| formula | symmetry | case | theory | remark | result |
|---|---|---|---|---|---|
| orthorhombic LaHfAu₂Ga₂ | Amm2, #38 | neutral Au vacancy, cell size N_atoms = 24 | rMS-RPBEl | doubtful: the average over energy may be far from the value at the Fermi level itself, and can even change the other way | density of electronic states g(E) within roughly 0.4 eV on either side of the Fermi level 0.633 states/eV per atom |
| trigonal MgZn₃S₄ | P3m1, #156 | neutral Zn vacancy (site 5 of 6), pure-element reservoirs, 48-atom supercell | PET-OMat-S (machine-learned potential) | - | formation energy E_f 3.9 eV |
| tetragonal BaSc₄Al₅ (110) surface | P4/mmm, #123 | 9.8 Å thick layer | hybrid DFT (HSE06) | - | density of electronic states g(E) within roughly 0.2 eV on either side of the Fermi level 0.455 states/eV per atom |
| Ta3W2Mo | P3m1 | (11-20) surface, 9.1 Å film | DFT-PBEsol | - | E_surf 3.0 J m⁻² |
| CaAg2S2 | P-3m1 | (11-20) surface, 6.2 Å film | r²SCAN+SOC | - | valence band maximum below the vacuum level 4.9 eV |
| cubic ScPtPdIn (110) surface | F4̄3m, #216 | 9.2 Å thick layer | DFT (r2SCAN) | - | workfunction 4.1 eV |
| tetragonal Sr₄Zn | I4/mmm, #139 | Ga replacing Zn, 1-in-5 replacement | PET-OMat-S (machine-learned potential) | - | ΔE_sub -0.4 eV |
| monoclinic Zr₄S₇Se | Cm, #8 | ultrathin sheet, N = 2 layers | DFT (r2SCAN) | - | electron affinity 5.3 eV |
| tetragonal Ba₂ZrSnO₆ | P4/mmm, #123 | neutral Ba vacancy, pure-element reservoirs, 30-atom supercell | hybrid DFT (HSE06) | doubtful: it includes the strain energy of another functional's geometry | formation energy E_f 10.7 eV |
| tetragonal MgScIr₄Ga₂ | P4/mmm, #123 | Sn replacing Ga (site 2 of 2), 12.5% Sn doping | DFT (r2SCAN) | - | density of electronic states g(E) within roughly 0.4 eV on either side of the Fermi level 0.162 states/eV per atom |
| orthorhombic MgLa₂Ir₄Si₃ | C222, #21 | Ru replacing Ir (site 2 of 3), 1-in-12 replacement | DFT (r2SCAN) | - | density of electronic states g(E) within roughly 0.4 eV on either side of the Fermi level 0.504 states/eV per atom |
| cubic CaYAuAg (110) surface | F4̄3m, #216 | 7.6 Å thick layer | rMS-RPBEl | - | workfunction 2.9 eV |
| Na2SrO2 | P-3m1 | (11-20) surface, 9.4 Å film | DFT (LDA) | - | calculated direct gap E_g,dir 1.908 eV |
| tetragonal Mg₂CdN₂ (110) surface | I4/mmm, #139 | 4.4 Å thick layer | DFT (r2SCAN) | - | calculated direct gap E_g,dir 0.866 eV |
| monoclinic BAl₄PSb₂As₂ | Pm, #6 | - | DFT (r2SCAN) | doubtful: the gap is so narrow that the bands may be crossed or inverted | calculated energy band gap 0.1 eV |
| trigonal K₂PdNiH₆ | P3̄m1, #164 | - | DFT (r2SCAN) | - | V/N 14 Å³ per atom |
| rhombohedral Zr₃C (112̄0) surface | R3̄m, #166 | 6.5 Å thick layer | PET-MAD-S 1.6 (machine-learned potential) | - | E_surf 2.2 J m⁻² |
| Ir3CoSi2 | Pmc21 | (110) surface, 6.9 Å film | DFT (r2SCAN) | doubtful: it includes the strain energy of another functional's geometry | E_surf 2.3 J m⁻² |
| TiGeTe6 | C2/m | - | PET-OMat-S+D3(BJ) (machine-learned potential) | without LO-TO splitting | maximum zone-center phonon frequency (no LO-TO splitting) 294 cm-1 |
| monoclinic Pb₃Sn₂Se₂Te₃ (100) surface | C2/m, #12 | 12.7 Å thick layer | DFT (r2SCAN) | - | valence band maximum below the vacuum level 4.4 eV |
| monoclinic La₃Pt₂Ge₄ (010) surface | C2/m, #12 | 6.5 Å thick layer | HSE12s | - | workfunction 3.8 eV |
| tetragonal In₂SbBi | P4̄m2, #115 | Al replacing In, 1-in-16 replacement | r²SCAN+D4 | - | ΔE_sub 0.1 eV |
| tetragonal CoAg₂Al₂ (100) surface | I4mm, #107 | 11.8 Å thick layer | vdW-DF2 | - | magnetization M 0.1 μB/atom |
| trigonal Mg₄Sn₃Ge₃O₁₆ | P3m1, #156 | neutral H interstitial, pure-element reservoirs, 26-atom supercell | DFT-PBEsol | - | formation energy E_f 0.5 eV |
| monoclinic Ti₆N₅ (110) surface | C2/m, #12 | 4.3 Å thick layer | r²SCAN+D3(BJ)-ATM | - | density of electronic states g(E) within roughly 0.2 eV on either side of the Fermi level 0.741 states/eV per atom |
| tetragonal MgTiGa₂ | P4/mmm, #123 | neutral Ti vacancy, cell size N_atoms = 32 | DFT (r2SCAN) | - | density of electronic states g(E) within roughly 0.4 eV on either side of the Fermi level 0.393 states/eV per atom |
| monoclinic Pt₁₀NiPd | Cm, #8 | - | DFT-PBEsol | - | density of electronic states g(E) within roughly 0.4 eV on either side of the Fermi level 1.622 states/eV per atom; DOS spin polarization near E_F -13.03 %; polycrystalline shear modulus in the Voigt-Reuss-Hill approximation 65.63 GPa; E_VRH 182.1 GPa; highest phonon frequency at q = 0 for the cell used in the calculation 202.5 cm-1; largest local spin magnetic moment μ_spin 0.844 Bohr magnetons |
| Sr3Ca3As4P2 | P-62m | - | DFT (r2SCAN) | - | lattice parameter along the a axis 7.981 Å; unit-cell edge length c 6.065 Å |
| monoclinic ICl | Cm, #8 | neutral I vacancy (next to 1 Cl and 1 I), I-rich limit, 32-atom supercell | HSE06+D3(BJ) | doubtful: it includes the strain energy of another functional's geometry | formation energy E_f 1.6 eV |
| tetragonal Mn₄IrCoSi₂ | P4̄m2, #115 | Rh replacing Ir, 1-in-4 replacement | DFT-PBEsol | - | density of electronic states g(E) within roughly 0.4 eV on either side of the Fermi level 0.649 states/eV per atom; DOS spin polarization near E_F 73.67 %; net μ_spin per cell 24 Bohr magnetons; largest local spin magnetic moment μ_spin 2.651 Bohr magnetons |
| tetragonal FeIr₂Ni (100) surface | I4̄m2, #119 | 5.5 Å thick layer | DFT (r2SCAN) | - | magnetization M 1.1 μB/atom |
| orthorhombic MgNiSi (110) surface | Pnma, #62 | 10.1 Å thick layer | DFT (r2SCAN) | - | density of electronic states g(E) within roughly 0.2 eV on either side of the Fermi level 0.449 states/eV per atom |